According to CCSD(T)//PBE0-D3(BJ), the gas-phase reaction TeH(NEtMe) → Te + HNEtMe (remark: not checked against measurements; the products need a change of spin) has a one-step activation enthalpy at 298 K of 129.2 kJ mol⁻¹. At the HSE06 (relaxed in HSE06) level, one F atom replacing one O atom in amorphous In-Ga-Zn oxide (In:Ga:Zn atomic ratio 2:1:3) (O site, originally CN = 3 with r(O–Zn) = 1.85, 2.10 Å and r(O–In) = 2.15 Å, EC − EF = 0, w.r.t. ½F2 and ½O2) (remark: a learned potential made the glass; not checked against measurements; one site in one model) shows a formation energy in charge state +1 of -1.91 eV. According to HSE06 on r2SCAN geometries, a Ga atom (bonded to 4 O; 3.74 Å from the defect) at an O vacancy (charge 0; the missing O was bonded to 2 In, 1 Ga and 1 Zn; nearest metals Ga at 1.4 Å, In at 2.0 Å, Zn at 2.5 Å, In at 2.7 Å and Zn at 3.2 Å) in InGaZnO4 with an amorphous structure (remark: such values missed their lab check; a learned potential made the glass) has a ⁷¹Ga quadrupole coupling C_Q (eQV_zz/h) of 21.3 MHz. According to PBEsol (partly with r2SCAN force constants) + T-matrix and Boltzmann transport, an As interstitial in 3C-silicon carbide (space group F-43m, no. 216) (charge state +5, free-carrier scattering neglected) (remark: the same calculation in r2SCAN missed its lab check on dopants that give free carriers; the defect's scattering is probably a little low; may not be converged in the phonon mesh) has a critical defect concentration for a 10% drop in κL at 300 K of 1.6e+18 per cm³ and a critical defect concentration for a 50% drop in κL at 300 K of 2.8e+19 per cm³. At the RPBE//rev-vdW-DF2 level, the elementary step CH3CHCHC* → CH2CHCHC* + H* on the Si-terminated (210) surface of TiSi (cell with b < c < a) (remark: not checked against measurements) shows a reaction energy with each species adsorbed separately of 0.69 eV. At the r2SCAN-D4//ωB97X-D3(BJ) level, the gas-phase dissociative electron attachment e⁻ + MgH(NHMe) → MgH⁻ + NHMe (remark: not checked against measurements) shows a 0 K thermochemical threshold energy of 2.20 eV. At the DD-PBE0 level, an interstitially incorporated O2 molecule in amorphous-phase Ga2O3 (void-adjacent site whose q = 0 configuration is triplet O2 with neither O metal-bound) (remark: a learned potential made the glass; not checked against measurements, and a related check on crystals missed; one site in one model) shows an effective electron correlation energy (U) of -0.63 eV. At the ωB97M-V/SMD//B3LYP-D4 with 12 explicit outer waters level, aqueous dissociation ([Zn(C3H4N2)(H2O)5]^2+ = [Zn(C3H4N2)(OH)(H2O)3]^+ + H2O + H^+) (ligand, in any protonation state: pyrazole) (remark: this method missed its lab check; the method's mean absolute error on like measurements is 1.6 log units) shows a negative base-10 logarithm of the acid dissociation constant at 25 °C of 8.5 and a ΔrG° at 25 °C of 48.6 kJ mol⁻¹. According to ωB97X-D3(BJ), gaseous SnF(dmamp)⁻ (doublet, rearranged, anion of: (1-dimethylamino-2-methyl-2-propoxo)fluorotin) has an E_ZPE of 5.463 eV. According to one-shot HSE06 on r2SCAN+rVV10 orbitals and geometries, a free-standing (112) film of 8 cation layers cut from tetragonal (P42/nmc) ZrO2 (indexed on a 3.6 × 3.6 × 5.2 Å cell, with 3 × (O added as a peroxide) on each face per 37 Å² cell) (remark: this method missed its lab check; the k-mesh can miss a band edge) has a depth of the bulk valence band maximum below the average of the two surface vacuum levels of 9.43 eV. According to ωB97M-V/SMD//B3LYP-D4, the aqueous oxidation of the Si-Si bond of Si(SiH3)(CH3)(OH)-SiH3 (a cluster model of silicon with carbon) by H2O2 (3 further explicit waters, etchant at 1 mol/L, multistep oxidation) (remark: this method missed its lab check; the change with temperature is unreliable) has a Gibbs free energy of activation ΔG‡ at 80 °C for the greatest climb from the reactants or any previously reached minimum of 130.6 kJ mol⁻¹ and a log10(k_Eyring/s⁻¹) per bond at 80 °C with 1 mol/L etchant of -6.5. At the HISS level, regular Al-O bond near the a-Al2O3/a-InGa3Zn2O8 interface (0.1 Å into the amorphous InGa3Zn2O8 from interface 1, total charge 0, reaction: among the atoms of Al-O + H2, a step that breaks In-O and H-H and forms In-H, Zn-O and O-H) (remark: one path at one site in one model; not checked against measurements) shows a ΔEIS vs. neutral site + H2(g) of 1.20 eV and a final-state energy on the reaction path, measured from the unreacted neutral site and isolated H2 of 2.14 eV.